Y<sub>2</sub>ZnMnO<sub>6</sub> (space group C2/m), V<sub>Zn</sub><sup>0</sup>, 40-atom cell | optB86b-vdW+U | total magnetic moment per cell 10 μ_B | maximum local spin moment 3.049 μ_B
Rb<sub>2</sub>KNbO<sub>4</sub> (space group I-42m), H<sub>i</sub><sup>0</sup>, 32-atom cell | r2SCAN+D3(BJ) (remark: doubtful) | total magnetic moment per cell 0.185 μ_B | maximum local spin moment 0.006 μ_B
24R-SiC (space group R3m), Li substituting for Si (site 4 of 8), 12.5% Li | TM (remark: doubtful) | total magnetic moment per cell 0.500 μ_B | maximum local spin moment 0.248 μ_B
InSiTe3 (space group P-31m), W substituting for In, 1 in 6 | vdW-DF2 | total magnetic moment per cell 3 μ_B | maximum local spin moment 2.117 μ_B